Crystal	Space group	Case	Method	Remark	Result
Ca₂SrTe₃	Immm, no. 71	Sr vacancy	r2SCAN+rVV10 with HSE06 band edges	-	transition level above valence band (-1/-2) 0.46 eV; transition level below conduction band (-1/-2) 1.87 eV
breyite (CaSiO₃)	-	Li at the Ca position, 2i site at (0.41, 0.77, 0.35)	r2SCAN with HSE06 band edges	-	transition level above valence band (0/-1) 1.61 eV; transition level below conduction band (0/-1) 4.98 eV
Ba₆Te₃SeS₂	C2/m, no. 12	S vacancy	r2SCAN+rVV10 with HSE06 band edges	further charges may be stable	transition level above valence band (+2/+1) 1.05 eV; transition level below conduction band (+2/+1) 1.30 eV; transition level above valence band (+1/0) 2.25 eV; transition level below conduction band (+1/0) 0.10 eV
RbSbS2	P-1	interstitial S	HSE06	-	transition level above valence band (+2/0) 0.67 eV; transition level below conduction band (+2/0) 2.02 eV; transition level above valence band (0/-2) 1.81 eV; transition level below conduction band (0/-2) 0.88 eV
Rb2K2OI2	I4/mmm	Ho on K's site	HSE06	further charges may be stable; 4f levels left out	transition level above valence band (+2/+1) 1.53 eV; transition level below conduction band (+2/+1) 0.91 eV; transition level above valence band (+1/0) 2.02 eV; transition level below conduction band (+1/0) 0.42 eV
Sr₂TiO₉P₂	Cc, no. 9	antisite Sr on the Ti sublattice	r2SCAN with HSE06 band edges	-	transition level above valence band (-1/-2) 1.42 eV; transition level below conduction band (-1/-2) 3.12 eV
wurtzite AlN	-	Li at the Al position next to Zn at the Al position	PBE0	-	transition level above valence band (+1/0) 0.68 eV; transition level above valence band (0/-1) 1.29 eV; transition level above valence band (-1/-2) 2.04 eV; transition level above valence band (-2/-3) 3.10 eV
m-ZrO₂	-	Co at the Zr position	r2SCAN with HSE06 band edges	-	transition level above valence band (+2/+1) 0.67 eV; transition level below conduction band (+2/+1) 4.54 eV; transition level above valence band (+1/0) 0.96 eV; transition level below conduction band (+1/0) 4.25 eV; transition level above valence band (0/-1) 1.40 eV; transition level below conduction band (0/-1) 3.80 eV
SnSe₂O₆	P2₁/c, no. 14	Sb at the Sn position	r2SCAN with HSE06 band edges	-	transition level above valence band (+1/-1) 3.25 eV; transition level below conduction band (+1/-1) 1.70 eV
CsSbF₄	Pbam, no. 55	F vacancy, 4g site at (0.11, 0.72, 0)	r2SCAN with HSE06 band edges	-	transition level above valence band (+1/0) 3.82 eV; transition level below conduction band (+1/0) 2.03 eV; transition level above valence band (0/-1) 4.04 eV; transition level below conduction band (0/-1) 1.80 eV
AlGaN₂	Pmc2₁, no. 26	Fe at the Ga position	r2SCAN with HSE06 band edges	-	transition level above valence band (+2/+1) 0.24 eV; transition level below conduction band (+2/+1) 4.14 eV; transition level above valence band (+1/0) 0.80 eV; transition level below conduction band (+1/0) 3.58 eV; transition level above valence band (0/-1) 3.48 eV; transition level below conduction band (0/-1) 0.89 eV
β-GeS₂	-	Ge vacancy, crystallographic site 4e, x/a = 0.34, y/b = 0.5, z/c = 0.7	r2SCAN+rVV10 with HSE06 band edges	further charges may be stable	transition level above valence band (+2/+1) 0.84 eV; transition level below conduction band (+2/+1) 2.63 eV; transition level above valence band (+1/0) 1.05 eV; transition level below conduction band (+1/0) 2.42 eV; transition level above valence band (0/-2) 2.31 eV; transition level below conduction band (0/-2) 1.16 eV
quartz (SiO₂)	P3₂21, no. 154	Ga at the Si position	PBE0	-	transition level above valence band (+1/0) 0.53 eV; transition level above valence band (0/-1) 1.77 eV
orthorhombic MgGeN₂	Pna2₁, no. 33	Ge interstitial	r2SCAN with HSE06 band edges	-	transition level above valence band (0/-1) 3.17 eV; transition level below conduction band (0/-1) 0.97 eV
Sc₂CaO₄	Cmcm, no. 63	antisite Ca on the Sc sublattice	r2SCAN with HSE06 band edges	further charges may be stable	transition level above valence band (0/-1) 0.86 eV; transition level below conduction band (0/-1) 3.63 eV
theta-Al2O3	C2/m	Hf on Al's site next to Mg on Al's site	r2SCAN	-	transition level above valence band (0/-1) 5.26 eV; transition level above valence band (-1/-2) 5.39 eV
La2(SeO3)3	Pnma	F on O's site, site 4c at 0.16 0.25 0.07	r2SCAN with HSE06 band edges	-	transition level above valence band (+1/0) 2.04 eV; transition level below conduction band (+1/0) 3.02 eV; transition level above valence band (0/-1) 2.50 eV; transition level below conduction band (0/-1) 2.55 eV
Zr₃O₃N₂	Cm, no. 8	N interstitial	DD-RSH-CAM	further charges may be stable	transition level above valence band (+3/+1) 1.68 eV; transition level below conduction band (+3/+1) 2.91 eV; transition level above valence band (+1/0) 1.94 eV; transition level below conduction band (+1/0) 2.65 eV; transition level above valence band (0/-1) 2.35 eV; transition level below conduction band (0/-1) 2.24 eV
HfTi3O8	P-1	Cr on Hf's site	r2SCAN with HSE06 band edges	-	transition level above valence band (+2/+1) 1.00 eV; transition level below conduction band (+2/+1) 3.06 eV; transition level above valence band (+1/0) 1.28 eV; transition level below conduction band (+1/0) 2.77 eV; transition level above valence band (0/-1) 1.94 eV; transition level below conduction band (0/-1) 2.12 eV
CdAg₂SiSe₃S	Cm, no. 8	Se vacancy, Wyckoff position 2a (0.67, 0, 0.24)	DD-RSH-CAM	-	transition level above valence band (+2/0) 0.68 eV; transition level below conduction band (+2/0) 1.24 eV; transition level above valence band (0/-1) 1.52 eV; transition level below conduction band (0/-1) 0.39 eV; transition level above valence band (-1/-2) 1.81 eV; transition level below conduction band (-1/-2) 0.10 eV
Hf₂Na₅F₁₃	C2/m, no. 12	O at the F position, 2d position, fractional coordinates 0, 0.5, 0.5	HSE06	-	transition level above valence band (+1/0) 1.72 eV; transition level below conduction band (+1/0) 7.30 eV; transition level above valence band (0/-1) 3.91 eV; transition level below conduction band (0/-1) 5.11 eV
CaO₂	C2/c, no. 15	F at the O position	DD-RSH-CAM	-	transition level above valence band (+1/0) 2.52 eV; transition level below conduction band (+1/0) 5.23 eV; transition level above valence band (0/-1) 3.69 eV; transition level below conduction band (0/-1) 4.05 eV
ferroelectric orthorhombic HfO₂	-	La at the Hf position next to Si at the Hf position	HSE06	some electrons of La_Hf–Si_Hf(-3) may be the host's own	transition level above valence band (-1/-3) 5.32 eV; transition level below conduction band (-1/-3) 0.77 eV
Be₂MgTe₃	Cc, no. 9	Li at the Be position, Wyckoff position 4a (0.5, 0.24, 0.99)	r2SCAN+rVV10 with HSE06 band edges	-	transition level above valence band (0/-1) 0.09 eV; transition level below conduction band (0/-1) 2.67 eV
Li₄P₂S₆	P3̄m1, no. 164	Li vacancy, site multiplicity 6, Wyckoff letter h, frac. coords 0.33 0 0.5	r2SCAN with HSE06 band edges	further charges may be stable	transition level above valence band (0/-1) 0.58 eV; transition level below conduction band (0/-1) 3.15 eV
CaAcAgTe3	P21/m	Zr on Ac's site	HSE06	-	transition level above valence band (+1/0) 1.03 eV; transition level below conduction band (+1/0) 0.45 eV
wurtz-stannite HgCu₂SiSe₄	-	Cu vacancy	HSE06	-	transition level above valence band (0/-1) 0.04 eV; transition level below conduction band (0/-1) 1.01 eV
GaAlF6	R-3	O on F's site	r2SCAN with HSE06 band edges	-	transition level above valence band (+1/0) 1.95 eV; transition level below conduction band (+1/0) 6.97 eV; transition level above valence band (0/-1) 4.99 eV; transition level below conduction band (0/-1) 3.94 eV
hexagonal GaN	-	Ca at the Ga position next to In at the Ga position	r2SCAN	-	transition level above valence band (+1/0) -0.15 eV; transition level above valence band (0/-1) 0.18 eV
C-type Sc₂O₃	-	Al at the Sc position next to Al at the Sc position	PBE0	-	transition level above valence band (+1/0) 1.22 eV; transition level above valence band (0/-1) 5.96 eV
TiAg₂F₆	P4₂/mnm, no. 136	F interstitial	HSE06	further charges may be stable	transition level above valence band (0/-1) 0.83 eV; transition level below conduction band (0/-1) 3.39 eV
YB₃O₆	Ibam, no. 72	Si at the B position, crystallographic position 8j, x/a = 0.12, y/b = 0.31, z/c = 0	HSE06	-	transition level above valence band (+1/-1) 4.53 eV; transition level below conduction band (+1/-1) 2.40 eV